According to HSE06 ΔSCF on r2SCAN geometries, the (La_Al + Hᵢ) complex in alpha-Al₂O₃ (charge -1, atom: Al with 1 H at 1.70 Å and 6 O at 1.85 to 2.20 Å, 1.7 Å from the defect) (remark: such values missed their lab check, which had only other elements) has an Al 2p XPS chemical shift relative to the defect-free host of -0.50 eV.